DFT results

* oxygen vacancy in amorphous In–Ga–Zn–O (In:Ga:Zn = 1:3:2), sample #7, 168 atoms: HSE06 (relaxed in HSE06) (remark: a learned potential made the glass; not checked against measurements; the RPA puts such levels lower in energy) transition level below conduction band (+2/0, between each charge's most stable site) 0.52 eV
* Sc+W co-substituted HfO2 with the tetragonal P42/nmc structure (cation-site fractions: 6.25% Sc, 3.12% W), fully relaxed, single Hf29Sc2WO64 SQS: r²SCAN+rVV10 volume per cation site 32.94 Å³
* hafnium mononitride in #225, Ru solute, element-rich limits at μ_i = μ_i(pure element) or where a vacancy formation energy reaches zero, other compounds neglected: RPBE on r²SCAN geometries (remark: not checked against measurements; this route is in doubt) equilibrium activation energy of diffusion as an interstitial, from its most stable site (Hf-rich) 5.56 eV, equilibrium activation energy of diffusion as an interstitial, from its most stable site (N-rich) 6.32 eV
* polar orthorhombic (Pca21) Hf0.5Zr0.5O2 with Er on 6.25% of the cation sites and compensating vacancies on 1.56% of the O sites, (111) film at -2% biaxial strain, one quasi-random Hf15Zr15Er2O63 cell: r²SCAN+rVV10 (remark: not checked against measurements) mean static permittivity (at fixed strain) 21.9, static permittivity normal to the film (at fixed strain) 22.6, mean optical permittivity 4.83, static permittivity along the long axis a (at fixed strain) 18.9, static permittivity along b (at fixed strain) 22.7, static permittivity along the polar axis c (at fixed strain) 24.2
* isolated system of one neutral scandium atom and one neutral palladium atom, lowest electronic state obtained, classical binary collision, repulsive part of the potential only, scandium on palladium at rest, incident energy in the lab frame: scalar-relativistic r²SCAN (remark: not checked against measurements) nuclear stopping cross section (at 142 eV) 225 eV Å², nuclear stopping cross section (at 427 eV) 430 eV Å², nuclear stopping cross section (at 1422 eV) 804 eV Å², nuclear stopping cross section (at 4267 eV) 1230 eV Å²
* La replacing a host Hf atom at the head-to-tail 90° domain wall lying in the (011) plane of orthorhombic HfO2 (Pca2_1, No. 29), twin operation: (a,c,b) (b↔c), charge: -1, defect coordinates (nonpolar parent cell): (0, 0, 0), wall area/defect: 74 Å²: LDA on r²SCAN+rVV10 geometries (remark: not checked against measurements; the periodic cell distorts the wall's potential step; uncorrected for its images' field, which can attract the wall) size of its energy difference between the two domains 0.001 eV
* polar o-phase (Pca21) ZrO2 (100) film with 5 layers of metal ions and vacuum on both sides, polar along c, both faces bare: r²SCAN on r²SCAN+rVV10 geometries (remark: not checked against measurements) energy of the crystal that it was cut from relative to the bulk monoclinic (P21/c) phase 50.0 meV per cation
* silicon, complex of substitutional nitrogen and substitutional indium, charge state 0, C_3v symmetry: HSE06 at r²SCAN's lattice mean distance from N to 3 Si neighbours (for the defect's N, 64-site cell, one k-point) 1.916 Å
* combined attack of HF and H3O⁺ on an Al(OH)F(H2O)-OAl(OH)2(H2O) cluster representing Al2O3 with Al–O bond rupture in aqueous medium, pathway with the new ligand coordinating to the metal first, 3 additional explicit waters, preformed etchant complex at 1 mol/L: LC-ωPBE-D3(BJ)/SMD//B3LYP-D4 (remark: this method missed its lab check; the metal has fewer neighbors than in many solids, so may react far more easily than its film; the metal may hold too few waters; ωB97M-V's barriers on metals are below measured ones; forms with a further bridge, which can be much lower, were left out) Gibbs energy barrier at 25 °C (largest rise from the reactants or any minimum reached first) 52.7 kJ/mol, log10 of the Eyring rate per bond in s⁻¹ (25 °C, 1 mol/L of preassociated etchant) 3.6
* interstitial Cu in amorphous SiOCN containing 11% H, charge: 0, configurational average over supercells: r2SCAN meta-GGA (remark: the glass is a bond-switching model) Bader charge of Cu (at the transition state of migration) 0.23 e, net spin moment (at the transition state of migration) 1 μB, distance from Cu to its nearest atom (at the transition state of migration) 1.99 Å, strain energy of the glass (at the transition state of migration) 0.79 eV
* gaseous GaF3(CO), name: carbonyltrifluorogallium: B2GP-PLYP-D3(BJ)//ωB97X-D3(BJ) (remark: not checked against measurements; DFT may falsely share the charge between the ion's pieces) adiabatic ionization energy (the cation is in loosely held pieces) 12.43 eV
* gas-phase reaction TiHI3 → TiI2 + HI: transition-state theory on PBE0-D3(BJ) (remark: not checked against measurements; the saddle lies below the separated products; the functionals disagree widely; the products need a change of spin) log10 of the high-pressure rate constant in s⁻¹ (200 °C) -5.4, log10 of the high-pressure rate constant in s⁻¹ (300 °C) -1.9, log10 of the high-pressure rate constant in s⁻¹ (400 °C) 0.6